First-principles data

We ran r²SCAN+rVV10//rev-vdW-DF2 on HCOO/Ir(111) with 1.9 EtCp nm⁻² preadsorbed (1.61 nm² cell) (remark: the same calculation in rev-vdW-DF2 missed its lab check on clean surfaces) and found that its E_form (ref. H2O(g), CH4(g), H2(g)) is 1.23 eV.
We ran rev-vdW-DF2 on the elementary reaction AlH(CH3)2* → AlH(CH3)* + CH3* on the Al-terminated (001) surface of θ-phase CuAl2 with chlorine preadsorbed at 9.6 atoms/nm² (1.46 nm² cell) (remark: this method missed its lab check on clean surfaces' barriers; the surface itself rearranges; the layer rearranges into a higher form than its reference, and a lower one may exist; the layer has a lower arrangement that the search missed; the barrier may be too high, as the path starts above the reactants' lowest state; may include a further rebuilding of the surface) and found that its activation barrier relative to the adsorbed reactant is 1.00 eV.
When acid hydrolysis of the Si-O bond in SiF3-OB(OH)2 (a borosilicate glass cluster model) with H3O⁺ in aqueous solution (3 further explicit waters, etchant at 1 mol/L, associative path) is calculated with ωB97M-V/SMD//B3LYP-D4 (remark: this method missed its lab check; the change with temperature is unreliable; probably too high, as the hydronium must stay beside the bond), the log10 of the Eyring rate constant per bond (s⁻¹) at 80 °C and 1 M etchant is 2.4 and the log10 of the Eyring rate constant per bond (s⁻¹) at 160 °C and 1 M etchant is 2.2.
We ran HSE on a vacancy on the zinc sublattice (VZn) in TeZn (F-43m) (in its lowest form at each charge) (remark: not checked against measurements) and found that its lowest eigenvalue of the elastic dipole tensor in charge state -1, with the Fermi level at the VBM (positive for lattice expansion) is -8.0 eV, its intermediate principal value of the force dipole tensor (elastic dipole, positive for dilation of the crystal) in the -1 charge state, E_F at the valence band top is -3.2 eV and its largest elastic dipole eigenvalue at charge -1, Fermi energy at the valence-band maximum (positive if the lattice expands) is -3.2 eV.